{"formula": "a-Hf–Pb–O (29.8 at.% Hf, 5.3 at.% Pb and 64.9 at.% O)", "xc": "r2SCAN with HSE06's shift", "remark": "a learned potential made the glass", "computed Tauc gap [eV]": 4.46, "refractive index at 633 nm": 2.132}
{"formula": "a-AsSe (atomic ratio As:Se = 21:79)", "xc": "r2SCAN with HSE06's shift", "remark": "a learned potential made the glass; this method failed a lab check: Tauc gap, between like materials", "computed Tauc gap [eV]": 1.52}
{"formula": "a-Ta–Al–O (23.3 at.% Ta, 7.4 at.% Al and 69.3 at.% O)", "xc": "r2SCAN with HSE06's shift", "remark": "a learned potential made the glass", "computed Tauc gap [eV]": 4.75, "refractive index at 633 nm": 2.007}
{"formula": "a-Si–Zr–Sr–O–N (28.9 at.% Si, 6.6 at.% Zr, 5.8 at.% Sr, 22.9 at.% O and 35.8 at.% N)", "xc": "r2SCAN with HSE06's shift", "remark": "a learned potential made the glass", "computed Tauc gap [eV]": 3.98, "refractive index at 633 nm": 1.981}
{"formula": "amorphous Hf57Al26Ba17 oxynitride with 49% N", "xc": "r2SCAN with HSE06's shift", "remark": "a learned potential made the glass", "computed Tauc gap [eV]": 3.56, "refractive index at 633 nm": 2.213}
{"formula": "a-GeSbSe (atomic ratio Ge:Sb:Se = 36:18:46)", "xc": "r2SCAN with HSE06's shift", "remark": "a learned potential made the glass; this method failed a lab check: Tauc gap, between like materials", "computed Tauc gap [eV]": 0.732}
{"formula": "amorphous Ta62Zr38 oxide", "xc": "r2SCAN with HSE06's shift", "remark": "a learned potential made the glass", "computed Tauc gap [eV]": 4.75, "refractive index at 633 nm": 2.134}
{"formula": "a-Al–Ti–Si–La–O (16 at.% Al, 12 at.% Ti, 6.2 at.% Si, 2.2 at.% La and 63.6 at.% O)", "xc": "r2SCAN with HSE06's shift", "remark": "a learned potential made the glass", "computed Tauc gap [eV]": 4.34, "refractive index at 633 nm": 1.898}
{"formula": "a-B–Si–O (20.6 at.% B, 16.2 at.% Si and 63.2 at.% O)", "xc": "r2SCAN with HSE06's shift", "remark": "a learned potential made the glass", "computed Tauc gap [eV]": 8.25, "refractive index at 633 nm": 1.471}
{"formula": "a-Nb–La–Si–O (15.9 at.% Nb, 14.9 at.% La, 2.3 at.% Si and 66.8 at.% O)", "xc": "r2SCAN with HSE06's shift", "remark": "a learned potential made the glass", "computed Tauc gap [eV]": 4.70, "refractive index at 633 nm": 2.051}
{"formula": "amorphous Ta36Hf22Zr22Ti20 oxide", "xc": "r2SCAN with HSE06's shift", "remark": "a learned potential made the glass", "computed Tauc gap [eV]": 4.48, "refractive index at 633 nm": 2.165}
{"formula": "amorphous Ge15S85", "xc": "r2SCAN with HSE06's shift", "remark": "a learned potential made the glass; this method failed a lab check: Tauc gap, between like materials", "computed Tauc gap [eV]": 2.46}
{"formula": "a-Si–Te–O (8.7 at.% Si, 24.7 at.% Te and 66.7 at.% O)", "xc": "r2SCAN with HSE06's shift", "remark": "a learned potential made the glass", "computed Tauc gap [eV]": 3.74, "refractive index at 633 nm": 2.006}
{"formula": "a-Ta–Si–Hf–O (19.5 at.% Ta, 6.3 at.% Si, 4.2 at.% Hf and 69.9 at.% O)", "xc": "r2SCAN with HSE06's shift", "remark": "a learned potential made the glass", "computed Tauc gap [eV]": 4.86, "refractive index at 633 nm": 1.968}
{"formula": "amorphous Al40Hf36Si24 oxide", "xc": "r2SCAN with HSE06's shift", "remark": "a learned potential made the glass", "computed Tauc gap [eV]": 5.95, "refractive index at 633 nm": 1.803}
{"formula": "a-Hf–Al–Zr–O (19.9 at.% Hf, 9.1 at.% Al, 5.9 at.% Zr and 65.2 at.% O)", "xc": "r2SCAN with HSE06's shift", "remark": "a learned potential made the glass", "computed Tauc gap [eV]": 5.46, "refractive index at 633 nm": 2.049}
{"formula": "a-Sn–Zn–Al–Ga–O (14.9 at.% Sn, 11.4 at.% Zn, 9.8 at.% Al, 3.1 at.% Ga and 60.7 at.% O)", "xc": "r2SCAN with HSE06's shift", "remark": "a learned potential made the glass", "computed Tauc gap [eV]": 2.73, "refractive index at 633 nm": 1.948}
{"formula": "a-GeAsSeS (atomic ratio Ge:As:Se:S = 34:14:23:29)", "xc": "r2SCAN with HSE06's shift", "remark": "a learned potential made the glass; this method failed a lab check: Tauc gap, between like materials", "computed Tauc gap [eV]": 1.34}
{"formula": "a-Al–Mg–O (27.2 at.% Al, 16 at.% Mg and 56.8 at.% O)", "xc": "r2SCAN with HSE06's shift", "remark": "a learned potential made the glass", "computed Tauc gap [eV]": 4.95, "refractive index at 633 nm": 1.661}
{"formula": "amorphous Si88P12 oxide", "xc": "r2SCAN with HSE06's shift", "remark": "a learned potential made the glass", "computed Tauc gap [eV]": 7.94, "refractive index at 633 nm": 1.493}
{"formula": "a-Ta–Si–La–O (19.4 at.% Ta, 7.4 at.% Si, 4 at.% La and 69.2 at.% O)", "xc": "r2SCAN with HSE06's shift", "remark": "a learned potential made the glass", "computed Tauc gap [eV]": 4.87, "refractive index at 633 nm": 1.964}
{"formula": "amorphous Ge10Te64S26", "xc": "r2SCAN with HSE06's shift", "remark": "a learned potential made the glass; this method failed a lab check: Tauc gap, between like materials", "computed Tauc gap [eV]": 0.762}
{"formula": "a-GeSiAsSe (atomic ratio Ge:Si:As:Se = 6:6:31:57)", "xc": "r2SCAN with HSE06's shift", "remark": "a learned potential made the glass; this method failed a lab check: Tauc gap, between like materials", "computed Tauc gap [eV]": 1.64}
{"formula": "amorphous Si91B9 oxide", "xc": "r2SCAN with HSE06's shift", "remark": "a learned potential made the glass", "computed Tauc gap [eV]": 8.31, "refractive index at 633 nm": 1.464}
{"formula": "a-Hf–Al–Ti–O (15.2 at.% Hf, 11.6 at.% Al, 8.5 at.% Ti and 64.7 at.% O)", "xc": "r2SCAN with HSE06's shift", "remark": "a learned potential made the glass", "computed Tauc gap [eV]": 4.35, "refractive index at 633 nm": 2.049}
{"formula": "amorphous Hf68Y32 oxynitride with 46% N", "xc": "r2SCAN with HSE06's shift", "remark": "a learned potential made the glass", "computed Tauc gap [eV]": 3.24, "refractive index at 633 nm": 2.396}
{"formula": "a-Zr–Hf–La–O (19.5 at.% Zr, 9.6 at.% Hf, 5.1 at.% La and 65.8 at.% O)", "xc": "r2SCAN with HSE06's shift", "remark": "a learned potential made the glass", "computed Tauc gap [eV]": 5.16, "refractive index at 633 nm": 2.138}
{"formula": "a-La–Ti–W–O (14.9 at.% La, 10.3 at.% Ti, 8 at.% W and 66.8 at.% O)", "xc": "r2SCAN with HSE06's shift", "remark": "a learned potential made the glass", "computed Tauc gap [eV]": 4.37, "refractive index at 633 nm": 2.102}
{"formula": "a-Ta–Hf–O (22.2 at.% Ta, 7.4 at.% Hf and 70.4 at.% O)", "xc": "r2SCAN with HSE06's shift", "remark": "a learned potential made the glass", "computed Tauc gap [eV]": 4.75, "refractive index at 633 nm": 2.106}
{"formula": "amorphous Sn63In26Hf11 oxide", "xc": "r2SCAN with HSE06's shift", "remark": "a learned potential made the glass", "computed Tauc gap [eV]": 2.47, "refractive index at 633 nm": 2.078}
{"formula": "a-Si–Ti–O (30.7 at.% Si, 2.7 at.% Ti and 66.7 at.% O)", "xc": "r2SCAN with HSE06's shift", "remark": "a learned potential made the glass", "computed Tauc gap [eV]": 5.07, "refractive index at 633 nm": 1.511}
{"formula": "a-Sn–Zn–W–O (16.2 at.% Sn, 12.3 at.% Zn, 6.7 at.% W and 64.8 at.% O)", "xc": "r2SCAN with HSE06's shift", "remark": "a learned potential made the glass", "computed Tauc gap [eV]": 3.20, "refractive index at 633 nm": 2.054}